Computed values

MoCd₃N₄ [Pmn2₁]; DFT (r2SCAN); electron band mass: 1.12 mₑ
H₂HgF₄ [C2/m]; rVV10; E_form: -1.55 eV per atom